Calculated properties

With RPBE-D3//r2SCAN+rVV10, we obtain for GeH$_{4}$ on GaN(0001) with the top Ga atoms 75% OH- and 25% H$_{2}$O-covered (non-dissociative adsorption, θ = 0.95 nm⁻²) (remark: not checked against measurements; the slab has an unscreened polarization field; the surface is metastable, as it has a lower form) an adsorption energy (negative if bound) of -0.20 eV.
Calculations on AlH(CH3)2 adsorbed on Al-terminated θ-CuAl2(001) precovered with 3.8 (Cp) per nm² (slab area 1.83 × 10⁻¹⁴ cm² per cell) with optB88-vdW//rev-vdW-DF2 (remark: the same calculation in rev-vdW-DF2 missed its lab check on clean surfaces; the surface itself rearranges; an adsorbed state may be short-lived; the search may have missed a lower arrangement of the layer) yield an adsorption energy E$_{ads}$ (negative = bound) of -0.94 eV.
Calculations on Sc(Me-amd)3 adsorbed on Al/Sc-terminated Al3Sc(111) precovered with 6.9 H per nm² (2.03 nm² cell, Me-amd: N,N'-dimethylacetamidinate) with rev-vdW-DF2 (remark: this method missed its lab check on clean surfaces; the search may have missed a lower arrangement of the layer) yield an adsorption energy E$_{ads}$ (negative = bound) of -1.99 eV.
Calculations on Mo(C5H7O2)3 adsorbed on Al-modified Mo(110) (14.3 Al adatoms per nm²) (1.75 nm² cell, acac: acetylacetonate) with r2SCAN+rVV10//rev-vdW-DF2 (remark: the same calculation in rev-vdW-DF2 missed its lab check on clean surfaces) yield an adsorption energy E$_{ads}$ (negative = bound) of -0.64 eV.
Calculations on adsorbed SiH(CH$_{3}$)$_{3}$ on Pt(111) with optB88-vdW//rev-vdW-DF2 (remark: the same calculation in rev-vdW-DF2 missed its lab check) yield an adsorption energy E$_{ads}$ (negative = bound) of -0.63 eV and a formation energy relative to CH$_{4}$(g), SiH$_{4}$(g) and H$_{2}$(g) of 0.05 eV.
With rev-vdW-DF2, we obtain for CH$_{2}$CHCH$_{2}$-precovered (5.2 nm⁻²), Si-terminated NiSi$_{2}$(111) with adsorbed Si$_{2}$H$_{6}$ (slab area 1.15 × 10⁻¹⁴ cm² per cell) (remark: this method missed its lab check on clean surfaces; the surface itself rearranges; the layer rearranges into a lower form than its reference; the search may have missed a lower arrangement of the layer) an adsorption energy E$_{ads}$ (negative = bound) of -0.44 eV and a coverage-induced change in adsorption energy from the clean surface (positive if weaker) of -0.08 eV.
With r2SCAN+rVV10, we obtain for PH$_{3}$ on zinc-blende ZnS(110) covered by one H$_{2}$S per top-layer Zn, one third dissociated to SH + H (non-dissociative adsorption, θ = 0.82 nm⁻²) (remark: not checked against measurements) an adsorption energy (negative if bound) of -0.31 eV.
Calculations on Co(acac)2 adsorbed on Si-terminated CoSi2(111) precovered with 2.7 acac per nm² (1.49 nm² cell, acac: acetylacetonate) with rev-vdW-DF2 (remark: this method missed its lab check on clean surfaces; an adsorbed state may be short-lived; the search may have missed a lower arrangement of the layer) yield an adsorption energy E$_{ads}$ (negative = bound) of -0.92 eV.
Calculations on atomic N adsorbed on amorphous Ta2O5 with 4.7 OH per nm² (coverage 0.79 per nm²) with ωB97M-V//r2SCAN+rVV10 (remark: not checked against measurements; one small patch, and a learned potential made the glass; the surface is metastable, as it has a lower form; a bond of the surface opens) yield an adsorption energy (negative if bound) of -1.38 eV and a binding energy relative to ½ N$_{2}$ (negative = more stable than ½ N$_{2}$) of 3.62 eV.
Calculations on SF$_{6}$ on the rutile SnO$_{2}$ (110) surface, bare (non-dissociative adsorption, θ = 0.78 nm⁻²) with rev-vdW-DF2//r2SCAN+rVV10 (remark: not checked against measurements; depends on the slab's thickness) yield an adsorption energy (negative if bound) of -0.33 eV.
With optB88-vdW//rev-vdW-DF2, we obtain for SiH$_{2}$I$_{2}$ on Ru/Si-terminated RuSi(110) (CsCl type) with 5.1 I/nm² precoverage (slab area 0.97 × 10⁻¹⁴ cm² per cell) (remark: the same calculation in rev-vdW-DF2 missed its lab check on clean surfaces) an adsorption energy E$_{ads}$ (negative = bound) of -0.61 eV.
With optB88-vdW//rev-vdW-DF2, we obtain for CH$_{3}$ on Ru(0001) with 5.9 preadsorbed Cl atoms per nm² (slab area 1.02 × 10⁻¹⁴ cm² per cell) (remark: the same calculation in rev-vdW-DF2 missed its lab check on clean surfaces) an adsorption energy E$_{ads}$ (negative = bound) of -2.12 eV and a coverage-induced change in adsorption energy from the clean surface (positive if weaker) of 0.22 eV.